{"formula": "AuCuKBr₆", "sg": "#1", "xc": "r2SCAN+rVV10", "distance to the next valence band of its spin [eV]": 0.17}
{"formula": "FeBr₂Cl", "sg": "#44", "xc": "r2SCAN+U+rVV10", "distance to the next valence band of its spin [eV]": 0.04}
{"formula": "PuPbLi₂Se₄", "sg": "#10", "xc": "r2SCAN meta-GGA", "distance to the next valence band of its spin [eV]": 0.00}
{"formula": "W₂AlNiO₈", "sg": "#1", "xc": "r2SCAN+U", "distance to the next valence band of its spin [eV]": 0.03}
{"formula": "CuTlCsF₆", "sg": "#74", "xc": "r2SCAN meta-GGA", "distance to the next valence band of its spin [eV]": 0.12}
{"formula": "MnLi₂H₅", "sg": "#31", "xc": "r2SCAN meta-GGA", "distance to the next valence band of its spin [eV]": 0.00}
{"formula": "Li3USn2S6", "sg": "C2/m", "xc": "r2SCAN meta-GGA", "distance to the next valence band of its spin [eV]": 0.01}
{"formula": "TaCr₃Cu₂S₈", "sg": "#53", "xc": "r2SCAN meta-GGA", "distance to the next valence band of its spin [eV]": 0.00}